DFT results

1. FePd7 (space group Fm-3m), (110) surface, ending in half a plane of Pd over FePd3: r²SCAN work function φ 4.7 eV
2. (0 0 1) Ho3Ag4Sn4 surface (space group Immm), top layer HoSn2, then Ho: r²SCAN work function φ 4.6 eV
3. (0 0 1) Y4Pd3Si surface (space group Pmm2), top layer Y, then Pd: r²SCAN work function φ 3.1 eV
4. (1 1 0) U4Tc7Si6 surface (space group Im-3m), top layer a half-occupied layer of Tc, then U2TcSi2: r²SCAN work function φ 3.5 eV
5. (10-10) BaPtSb surface (space group P-6m2), top layer a half-occupied layer of Pt, then Sb: r2SCAN+rVV10 work function φ 4.8 eV
6. (10-11) Sr6Nb7O21 surface (space group R-3), top layer O, then NbO2: r²SCAN work function φ 2.9 eV
7. LaRhIrGe2 (space group P4/nmm), (100) surface, ending in LaRhIrGe2 over LaRhIrGe2: r²SCAN work function φ 3.9 eV
8. Sc5TaC4 (space group C2/m), (001) surface, ending in Sc over Sc and C: r²SCAN work function φ 3.6 eV
9. (1 1 2) CaNiIn4 surface (space group Cmcm), top layer In, then Ni: r²SCAN work function φ 3.9 eV
10. (1 0 0) ordered NiGe0.25Si0.75 surface (space group P2_1/m), top layer 2 Si, then 4 Ni: r²SCAN work function φ 4.9 eV
11. (1 0 0) Sc3ZrO6 surface (space group P2_1/m), top layer O, then O and Zr: r²SCAN work function φ 3.5 eV
12. Nb4WMo3 (space group P4/mmm), (001) surface, ending in Mo over Nb and W: r²SCAN work function φ 3.8 eV
13. Ca2PdZn2 (space group Immm), (011) surface, ending in Ca over Zn: r²SCAN work function φ 2.7 eV
14. (0 1 0) Pd5In3 surface (space group Pbam), top layer PdIn, then Pd: r²SCAN work function φ 4.5 eV
15. (1 1 0) L12 TaRh3 surface (space group Pm-3m), top layer TaRh, then 2 Rh: r²SCAN work function φ 4.1 eV
16. (0 1 1) Ba3Al2Ge2 surface (space group Immm), top layer Ba, then Ba and Ge: r²SCAN work function φ 2.5 eV